DFT results

crystal, space group, theory, result
TaNbAu, P4/nmm, r2SCAN, lattice constant a 3.362 Å; lattice constant c 9.401 Å; density 14.71 g/cm³; mean distance to the nearest neighbour 2.827 Å; mean distance from Nb to its 14 nearest neighbours 3.050 Å; mean distance from Ta to its 14 nearest neighbours 3.033 Å
orthorhombic W3MoGeSi7, Imm2, r2SCAN, lattice constant a 4.559 Å; lattice constant b 9.123 Å; lattice constant c 7.851 Å